Sb at the Σ5 (210)[001] symmetric tilt grain boundary in bcc Mo, one solute atom per 0.89 nm² | r2SCAN (remark: not checked against measurements) | free-surface segregation energy from a substitutional site in bulk Mo (negative if bound) (solute left where the cleavage finds it): -2.70 eV
heavily vanadium-doped 3C-SiC (F-43m, doping concentration 3.0×10²¹ cm⁻³, 6.25% Si-site substitution), periodic array of neutral dopants, at the undoped r2SCAN lattice, site symmetry -42m, no spin-orbit coupling | r2SCAN (remark: not checked against measurements; another form is close in energy, and other methods may prefer it) | dopant scattering potential for electrons (rms matrix element times cell volume, between states 1.44 Å⁻¹ apart and 0.00 eV from the band edge): 4 eV Å³
polar orthorhombic (Pca21) ZrO₂ with La on 3.12% of the cation sites and H on 1.56% of the anion sites, stress-free, one quasi-random Zr31LaO63H cell, uniform polarization reversal through the tetragonal structure | LDA (remark: not checked against measurements) | switching barrier: 40.4 meV per formula unit | energy of the reversed state relative to the start, with the dopants left in place: 12.1 meV per formula unit | spontaneous polarization (half the charge switched along c): 53.4 μC/cm²
amorphous indium-gallium oxide (1:5 In:Ga), Ga atom (bonded to 4 O; 3.85 Å from the defect) at an O vacancy holding one H (charge -1; as H on metal; the missing O was bonded to 1 In and 2 Ga; nearest metals In at 1.9 Å, Ga at 2.0 Å, Ga at 2.8 Å, Ga at 3.5 Å and Ga at 3.6 Å) | LAK on r²SCAN geometries (remark: such values missed their lab check; a learned potential made the glass; it may ionize in a larger cell; metals trap two of the electrons, and in HSE06 such forms are almost never as stable as charge +1) | quadrupole coupling C_Q of ⁷¹Ga: -11.8 MHz
In-Ga-Zn oxide (amorphous, 1:2:1 metal atomic ratio), Ga atom (with a share of the trapped electrons; neighbours O at 1.92, 1.92 and 1.99 Å; nearest metal Zn at 2.44 Å; 1.73 Å from the defect) at an O vacancy holding one H (charge -1; as H on metal; the missing O was bonded to 2 In and 1 Ga; nearest metals Zn at 1.6 Å, Ga at 1.7 Å, In at 2.3 Å, In at 2.5 Å and In at 3.7 Å) | r2SCAN (remark: not checked against measurements; a learned potential made the glass; metals trap two of the electrons, and in HSE06 such forms are almost never as stable as charge +1; without the cell's charged background, about 0.2 eV higher per unit of positive charge; with the core hole its sign may differ) | initial-state Ga 1s binding-energy shift (relative to its element's mean in the defect-free film): -0.22 eV | initial-state Ga 1s binding-energy shift (relative to the same atom without the defect): -0.12 eV
NW (#221), point defect K_W | r2SCAN | Bader charge of K: 0.60 e | magnetic moment of K: 0 μB | relaxation volume: 9.9 Å³ | shortest K-N distance: 2.27 Å
outward diffusion of N at the Si-terminated C49-TiSi2(021) surface, axes a < c < b, 1.2 N atoms/nm², from its most stable site 2.37 to 4.73 Å deep to that up to 2.37 Å deep | rev-vdW-DF2 (remark: not checked against measurements; the real surface would probably be partly covered by its own adatoms) | overall barrier (without zero-point energy): 1.07 eV | zero-point correction to the barrier: -0.03 eV | rate prefactor (300 °C): 8.2e+12 s⁻¹
gas-phase dissociative ionization e⁻ + Zr(iPr)Cl3 → Zr(iPr)Cl2 + Cl⁺ + 2 e⁻ | CCSD(T)//ωB97X-D3(BJ) (remark: not checked against measurements) | thermochemical threshold energy at 0 K: 17.97 eV
gaseous As(OH)2, name: dihydroxoarsenic | binary-encounter-Bethe (BEB) theory on G0W0 levels//ωB97X-D3(BJ) (remark: not checked against measurements) | total electron-impact ionization cross section at 8 eV: 0.0113 Å² | total electron-impact ionization cross section at 10 eV: 0.261 Å² | total electron-impact ionization cross section at 12 eV: 0.514 Å² | total electron-impact ionization cross section at 15 eV: 1.31 Å² | total electron-impact ionization cross section at 20 eV: 2.89 Å² | total electron-impact ionization cross section at 30 eV: 5.22 Å²
amorphous In-Ga oxide (In:Ga = 2:1), In atom (bonded to 6 O; 3.44 Å from the defect) at interstitial H (charge +1; as a hydroxyl; nearest metals In at 2.5 Å, In at 2.6 Å, Ga at 2.6 Å, In at 3.0 Å and In at 3.3 Å) | r2SCAN (remark: not checked against measurements; a learned potential made the glass; without the cell's charged background, about 0.2 eV higher per unit of positive charge; with the core hole its sign may differ) | initial-state In 1s binding-energy shift (relative to its element's mean in the defect-free film): -0.02 eV | initial-state In 1s binding-energy shift (relative to the same atom without the defect): 0.03 eV
CN₄Si₂ (#41), point defect Ruᵢ | DD-RSH-CAM (remark: a lower state may be missing; the carriers may be the host's own; a charge may not be stable; a further charge may be stable; this method missed its lab check) | highest stable charge: 3 e | lowest stable charge: -4 e
intermediate of the gas-phase ligand exchange Ta(N(CH3)2)5 + AlH(CH3)2 → TaH(N(CH3)2)4 + Al(N(CH3)2)(CH3)2, singlet, with both the old and the new bonds | ωB97X-D3(BJ) | Ta-N distance (bond that the reaction breaks): 2.33 Å | Ta-N Mayer bond order (bond that the reaction breaks): 0.43 | Al-H distance (bond that the reaction breaks): 1.68 Å | Al-H Mayer bond order (bond that the reaction breaks): 0.53 | Ta-H distance (bond that the reaction forms): 1.99 Å | Ta-H Mayer bond order (bond that the reaction forms): 0.34
amorphous In-Ga-Zn oxide (In:Ga:Zn = 2:3:1), Ga atom (bonded to 5 O; 3.79 Å from the defect) at an O vacancy holding one H (charge -1; as H on metal; the missing O was bonded to 1 In, 2 Ga and 1 Zn; nearest metals In at 1.6 Å, Ga at 2.0 Å, Ga at 2.1 Å, Zn at 2.7 Å and Ga at 3.5 Å) | r2SCAN (remark: such values missed their lab check; a learned potential made the glass; it may ionize in a larger cell; metals trap two of the electrons, and in HSE06 such forms are almost never as stable as charge +1) | quadrupole coupling C_Q of ⁷¹Ga: 10.7 MHz | field-gradient asymmetry η: 0.77
amorphous SiO₂ with 4.1 F atoms/nm², C atom (bonded to 3 H and C) of intact adsorbed BuNH2, coverage 0.69 per nm² | PBEsol ΔSCF on r²SCAN+rVV10 geometries (remark: not checked against measurements; one small patch, and a learned potential made the glass; the surface is metastable, as it has a lower form) | core-level C 1s binding-energy shift (relative to C bonded to 3 H and C in gaseous BuNH2): 0.18 eV
single Ge adatom on 4H-SiC(0001), with one H on each top Si atom | PBEsol (remark: not checked against measurements; the adatom is metastable, as it's lower once it enters or rearranges the surface; it has partly or wholly broken a bond of the surface) | adsorption energy from the free atom (negative if bound): -1.816 eV
bare Ru(0001) surface, ordered monolayer of the phosphonic acid C12H27O3P (R-PO(OH)2 → RPO3H* + ½ H2, R = dodecyl), 3.17 molecules per nm², 1 per cell | rev-vdW-DF2 (remark: this kind of calculation missed its lab check; such tilts were far too large) | tilt of the tails from the surface normal: 53 degrees
initially clean cubic TaN(100) with 7.8 nm⁻² of N replaced, each by 2 O, reaction N(surface) + 2 H2O(g) → 2 O(surface) + NH3(g) + 1/2 H2(g), 0.77 nm² cell | r²SCAN+rVV10 (remark: not checked against measurements; a rebuilt layer, which a real surface needn't reach; r2SCAN+rVV10's magnetism here may be an artefact; the slab may be too thin; the starting surface has a lower form) | mean reaction energy (from zero up to this coverage): -2.91 eV | mean reaction energy (from 5.2 per nm² up to this coverage): -1.86 eV
In-Ga-Zn oxide (amorphous, 3:2:1 metal atomic ratio), O atom (bonded to 2 Ga and 1 Zn; 3.59 Å from the defect) at interstitial H (charge -1; as a hydroxyl; nearest metals In at 2.5 Å, In at 2.6 Å, Ga at 2.6 Å, In at 2.6 Å and In at 2.8 Å) | HSE06 on r²SCAN geometries (remark: such values missed their lab check; a learned potential made the glass; it may ionize in a larger cell; metals trap two of the electrons, and in HSE06 such forms are almost never as stable as charge +1) | quadrupole coupling C_Q of ¹⁷O: 5.38 MHz
amorphous SiBCN with 8 at.% H (Si₂₈B₂₄N₅₄C₈H₁₀ model), reaction B-C + CH3OH → B-OCH3 + H-C of one molecule with one B-C bond, at one 1.6 Å bond picked as typical, with the attacked B bonded to 2 N and 1 C, and the leaving C to 2 B and 2 Si at angles of 92°, 118° and 121° to the bond | r²SCAN+rVV10 (remark: this method missed its lab check on reaction energies; the glass is a bond-switching model; this glass's gap and easiest reactions may be those of defects) | free energy of reaction (each gas at 1 bar, 25 °C): 2.08 eV | free energy of reaction (each gas at 1 bar, 400 °C): 2.87 eV | free energy of reaction (each gas at 1 bar, 900 °C): 3.90 eV
B at the coincidence interface of Ru(0001) with Ti(0001), one solute atom per 1.01 nm², matched at 16:13 surface cells, rotated by 13.9°, Ti strained by 2.2% and 2.2% | r2SCAN (remark: this method missed its lab check; an idealized interface, with no sites tried inside the Ti; the conductor would break within itself first) | Rice-Wang change in the work of separation per solute atom (negative if embrittling) (solute on the Ti fracture surface): 0.18 eV | change in the work of separation per area (solute on the Ti fracture surface): 0.03 J/m²
Si:Be (Fd-3m, 3.12 at.% substitutional, N_Be = 1.5×10²¹ cm⁻³), periodic array of neutral dopants, at the undoped r2SCAN lattice, no spin-orbit coupling | TASK on r²SCAN geometries (remark: the same calculation in HSE06 missed its lab check) | optical effective mass of the holes: 0.408 m_e | unscreened plasma energy: 3.24 eV
SiF₃ on Ru/Si-terminated RuSi(110) (CsCl type) with 12.3 F/nm² precoverage, 0.97 nm² cell | optB88-vdW//rev-vdW-DF2 (remark: the same calculation in rev-vdW-DF2 missed its lab check on clean surfaces; the surface itself rearranges; the layer rearranges into a lower form than its reference; an adsorbed state may be short-lived; the layer has a lower arrangement that the search missed; may include a further rebuilding of the surface) | formation energy (against HF(g), SiH4(g) and H2(g)): -3.99 eV
SiO₂ on Si(001), model 3, Si dangling bond (backed by three Si, a centre of the Pb family) near the interface, 0.9 Å into the Si from interface 1, total charge +1, reaction: Si-F → bare Si + F in a nearby bond | HISS (remark: one path at one site in one model; more than one step, with one saddle converged; not checked against measurements) | reverse barrier: 1.93 eV
unsupported (011) nanosheet comprising 6 cationic layers of orthorhombic Pca21-ZrO₂, polar axis c, with 3 H2O taken up on each face and 1 × (H⁺ taken off on the positive face and H⁺ added on the negative face) per 38 Å² cell | r²SCAN+rVV10 (remark: the same calculation in HSE06 missed its lab check; some molecules are loosely bound and turn easily; sensitive to the arrangement of H; the k-mesh can miss a band edge) | ionisation energy (from the bulk band edge, polarization's negative face): 6.84 eV
decomposition of surface-bound Ni(PF₃)₃ to surface-bound Ni(PF₃)₂ and PF₃ on aluminum-terminated NiAl(100) | r²SCAN+rVV10//rev-vdW-DF2 (remark: the same calculation in rev-vdW-DF2 missed its lab check; only an estimate, as no saddle converged) | activation barrier from the adsorbed reactant: 0.93 eV
HfO₂(001) (monoclinic, clean surface), F atom (bonded to Si, and to Hf of the surface; F-Si 1.71 Å, F-surface Hf 2.20 Å) of intact adsorbed SiF4, coverage 0.95 per nm² | r²SCAN+rVV10 (remark: the surface is metastable, as it has a lower form; at best metastable, as a reacted form is lower; a bond of the surface opens) | height above the adsorbate-free surface's top heavy atom: 0.4 Å
reaction IrCp(CO)2* + O* → IrCp(CO)* + CO2* on Ir(100) | harmonic transition-state theory on optB88-vdW//rev-vdW-DF2 (remark: the same calculation in rev-vdW-DF2 missed its lab check on barriers; an adsorbate's ring lies on the surface, and has nearly left its metal; the saddle is only one stage's, and another may be higher; DFT didn't follow the whole path) | log10 of the forward rate constant in s⁻¹ (200 °C, per site at unit coverages): -7.9 | log10 of the forward rate constant in s⁻¹ (300 °C, per site at unit coverages): -4.3 | log10 of the forward rate constant in s⁻¹ (400 °C, per site at unit coverages): -1.7 | log10 of the backward rate constant in s⁻¹ (300 °C, per site at unit coverages): 1.1
RuO₄ on the fully Si–Cl terminated Si(111) surface, coverage 0.87 per nm², intact | r²SCAN+rVV10 (remark: not checked against measurements; at best metastable, as a reacted form is lower in r2SCAN+rVV10) | adsorption energy (negative if bound): -0.27 eV
reaction AlH(N(CH3)2)2* → Al(N(CH3)2)2* + H* on Al/Cu-terminated θ-CuAl2(101) | optB88-vdW//rev-vdW-DF2 (remark: this method puts whole depositions too far uphill) | reaction energy (each species adsorbed separately): 0.32 eV
N vacancy with added H near the Al₂O₃/Al₀.₂₅Ga₀.₇₅N(0001) interface, 1.5 Å into the Al0.25Ga0.75N from interface 1, the Ga face, (0001), of Al0.25Ga0.75N against Al2O3 | HSE06 (remark: one site in one model; this method missed its lab check) | isotropic Ga-69 hyperfine coupling of the atom with the most spin (charge state +1): 876.5 MHz
MgO, point defect Sn_Mg, charge +1, spin 1/2, about Oh symmetry, nucleus: Mg with 6 O at 2.09 to 2.11 Å, 5.96 Å from the atom with the most spin, mean of 12 alike | HSE06 (remark: this charge is never the stable one) | quadrupole coupling eQVzz/h of ²⁵Mg: 0.18 MHz | net spin on the atom (in its Voronoi cell): 0.001 electrons
Ga3AlP4 (P-43m), interstitial As, an ordered alloy | r²SCAN with HSE06 band edges (remark: a lower state may be missing; such peaks were too low in GaN) | emission peak if radiative (hole capture at charge -1): 1.08 eV